Compound & Symmetry & Functional & Cell volume per atom [Å³/atom] \\
\hline
ZnSiAs2 & I212121 & r2SCAN+rVV10 & 21.2 \\